Simulation summary

* orthorhombic LaYPt2 [Amm2], La-site Ca, 1 in 6: DFT-PBEsol substitution energy 0.51 eV